PBEsol predicts that Ga2GeS [I-42d, #122] has a V/N of 22 Å3/atom. rVV10 gives a two-dimensional crystal of CrSCl [P3m1, #156] (1L) (remark: doubtful) an electron affinity χ of 5.0 eV. r²SCAN predicts that MnB2TiO6 [R-3] has a maximum site-projected spin moment of 4.406 μ_B. DD-r²SCANH gives a V_{Sc}^{×} center (site 1 of 2) in ordered Sc0.5Al0.5N [R3m, #160] (simulation box of 32 atoms) (remark: doubtful) a calculated largest energy gap near the Fermi level of 1.580 eV. r²SCAN predicts that the Ti3Ir2Ge3 (10-10) surface [P-62m, #189] (6.1 Å thick film) has an electron work function of 4.5 eV. HSE06 gives a Pt_{Cu} center in Cu2B2S3Se [C2, #5] (1 out of 8) (remark: doubtful: it includes the strain energy of another functional's geometry) an energy of substitution of 1.6 eV. r²SCAN predicts that the Ta4Nb5 (100) surface [I4/mmm, #139] (4.9 Å thick film) has an average nearest-neighbor distance of 2.730 Å, a height difference between the highest and lowest nuclei in the film of 2.861 Å and a shortest nearest-neighbor distance of 2.727 Å. rev-vdW-DF2 gives NbW3S7Se [P3m1, #156] a near-Fermi-level density of states (DOS, window half-width ≈ 0.4 eV) of 0.218 states/eV per atom. PBEsol predicts that Ba2TaNbO6 [Fm-3m, #225] has a ν (Hill average) of 0.273, a vL (polycrystal) of 6.391 km s⁻¹, a polycrystalline transverse sound velocity of 3.569 km s⁻¹ and a Debye temperature (elastic) of 494.5 K. r²SCAN predicts that CsK2OCl [P4/mbm] has a V/N of 30 Å3/atom. PBEsol gives Sr4NiS6 [R-3c, #167] a ΔHf of -1.6 eV atom⁻¹. LDA predicts that Sc substituting for Zr in ZrB2 [P-3m1] (1 in 18) has a near-Fermi-level density of states (DOS, window half-width ≈ 0.4 eV) of 0.081 states/eV per atom.